DFT results

trigonal HfSn<sub>2</sub>O<sub>6</sub> (hafnium tin oxide) (space group P-31m)
functional: HSE06 hybrid DFT
remark: without LO-TO splitting
highest Γ-point phonon frequency: 733 cm⁻¹

orthorhombic Zr-Nb-Al-Ga compound Zr<sub>4</sub>Nb<sub>4</sub>Al<sub>3</sub>Ga (space group Amm2)
functional: PBEsol+DMFT
largest lasting magnetic moment of any d shell in the paramagnetic regime: 0.118 μ_B
largest equal-time local magnetic moment of any d shell: 1.739 μ_B
QP mass enhancement: 1.069

cubic Ti-In compound Ti<sub>3</sub>In (space group Pm-3m)
functional: r2SCAN meta-GGA
a-axis lattice constant: 4.154 Å
crystal density: 5.988 g/cm^3
mean nearest-neighbour (NN) spacing: 2.937 Å
d<sub>min</sub>(In–any atom): 2.937 Å

TaPt6Al (space group P4/mmm)
functional: EAM (force field)
elastic tensor component C<sub>44</sub>: 64.15 GPa
Hill-averaged Poisson ratio: 0.408
isotropic aggregate V<sub>P</sub>: 3.872 km/s
aggregate shear-wave velocity V<sub>S</sub>: 1.522 km/s
Debye temperature Θ<sub>D</sub> from the average sound velocity: 206.4 K

tetragonal RbAg<sub>2</sub>H<sub>2</sub>F (space group I4/mmm)
functional: r2SCAN meta-GGA
min. optical phonon freq. at Γ (imag. as negative): -660.7 cm⁻¹

Ba2InAuAs2 (space group P-6m2)
functional: GGA-PBEsol
average volume per atom: 28.6 A^3/atom

scheelite-type yttrium orthovanadate, uniaxial strain ε = +1% along [001]
functional: HSE06 hybrid DFT
computed band gap: 4.41 eV
expt.: unstrained YVO4 (I41/amd): band gap = 3.7 eV (host lattice of activated phosphor)

monoclinic CdZn<sub>3</sub>SSe<sub>3</sub> (space group Cm)
functional: HSE06 hybrid DFT
min. optical phonon freq. at Γ (imag. as negative): 46.21 cm⁻¹

tetragonal Fe-Rh-In compound FeRh<sub>2</sub>In (space group P4/mmm), uniaxial strain ε = -4.5% along [100]
functional: HSE06 hybrid DFT
magnetic moment per atom: 1.28 μB per atom

cubic Sr-Zn compound Sr<sub>4</sub>Zn (space group Pm-3m), constrained to the Sr<sub>4</sub>Ag lattice
functional: DFT-LDA
remark: without LO-TO splitting
highest Γ-point phonon frequency: 166 cm⁻¹

tetragonal CsZnTlH<sub>4</sub> (cesium zinc thallium hydride) (space group I4mm)
functional: WC
m<sub>h</sub>* (harmonic average over directions): 0.506 m₀

YTlSTe (space group R3m)
functional: r2SCAN meta-GGA
remark: without LO-TO splitting
highest Γ-point phonon frequency: 219 cm⁻¹

PbCd2SeTe2 (space group Cm), +0.75% uniaxial strain along [010]
functional: r2SCAN meta-GGA
maximum first-shell bond length around tellurium: 3.104 Å
mean transverse strain ε<sub>trans</sub>: -0.259 %

hexagonal Zr<sub>2</sub>AlC (zirconium aluminum carbide) (space group P6<sub>3</sub>/mmc), constrained to the Ti<sub>2</sub>AlC lattice
functional: r2SCAN meta-GGA
mean nearest-neighbour (NN) spacing: 2.329 Å
average distance from the Zr site to its 3 nearest neighbors: 2.177 Å

BeSe (space group P42/mnm)
functional: r2SCAN meta-GGA
formation energy per atom: -0.88 eV atom⁻¹

tetragonal In<sub>2</sub>BP<sub>3</sub> (space group I-4m2)
functional: SOGGA
remark: without LO-TO splitting
highest Γ-point phonon frequency: 607 cm⁻¹

monoclinic InGaSe<sub>2</sub>I<sub>2</sub> (space group Cm), (010)-plane biaxial strain: +0.75%
functional: DFT-LDA
min. optical phonon freq. at Γ (imag. as negative): 24.51 cm⁻¹

monoclinic Be<sub>2</sub>HgZnS<sub>4</sub> (beryllium mercury zinc sulfide) (space group Cm)
functional: SevenNet-l3i5 (machine-learned potential)
Hill-averaged shear modulus G<sub>H</sub>: 30.69 GPa
Hill Young's modulus E<sub>H</sub>: 80.79 GPa
Hill-averaged Poisson ratio: 0.316
isotropic aggregate V<sub>P</sub>: 4.993 km/s
aggregate shear-wave velocity V<sub>S</sub>: 2.588 km/s
Debye temperature Θ<sub>D</sub> from the average sound velocity: 325.1 K

cubic W<sub>7</sub>Ge (tungsten germanide) (space group Pm-3)
functional: GGA-PBEsol
min. optical phonon freq. at Γ (imag. as negative): 93.32 cm⁻¹
total EPC strength λ: 0.496
conduction-electron mean free path at 300 K: 5.358 nm

Cu2ZnSnSe3S (space group Cm)
functional: GGA-PBEsol
formation energy per atom: -0.39 eV atom⁻¹

tetragonal K<sub>2</sub>Li<sub>2</sub>SeTe (space group P4mm), uniaxially strained by +2.4% along [110], zero transverse strain
functional: r2SCAN meta-GGA
computed band gap: 2.92 eV

trigonal Cd<sub>2</sub>Ga<sub>2</sub>S<sub>5</sub> (cadmium gallium sulfide) (space group P-3m1)
functional: optB88-vdW
average volume per atom: 21.9 A^3/atom

trigonal Ga<sub>4</sub>AlBAs<sub>6</sub> (space group P3m1)
functional: GFN1-xTB (tight binding)
remark: without LO-TO splitting
highest Γ-point phonon frequency: 587 cm⁻¹

rhombohedral Hf-Ta-Pt compound Hf<sub>2</sub>Ta<sub>3</sub>Pt (space group R-3m)
functional: mBEEF
average volume per atom: 18.4 A^3/atom